cubic Zn4TeSe3 (P-43m, No. 215), free carriers (electrons) by HSE06+SOC -> 600 K Seebeck coefficient when doped to 1e+18 carriers per cubic centimeter -336 μV/K, 600 K Seebeck coefficient when doped to 1e+19 carriers per cubic centimeter -156 μV/K, 600 K Seebeck coefficient when doped to 1e+20 carriers per cubic centimeter -48 μV/K
orthorhombic KY2CuS4 (Cmcm, No. 63) by DFT (r2SCAN) -> maximum phonon wavenumber 341 cm⁻¹, maximum ωLO(Γ) 341 cm⁻¹, DOS-weighted average phonon frequency ωav 183 cm⁻¹, Debye temperature from the mean phonon frequency 351 K, largest phonon band gap 12 cm⁻¹, ZPVE 34.1 meV per atom